First-principles data

compound & system & functional & remark & reaction energy (each species adsorbed separately) [eV] \\
\hline
reaction SiCl* + H* → HCl* + Si* on Si-terminated tetragonal MoSi2(112) precovered with 14.5 O per nm² & 1.24 nm² cell & r2SCAN+rVV10//rev-vdW-DF2 & not checked against measurements; the surface itself rearranges; the layer rearranges into a higher form than its reference, and a lower one may exist; the layer has a lower arrangement that the search missed; may include a further rebuilding of the surface & 2.57 \\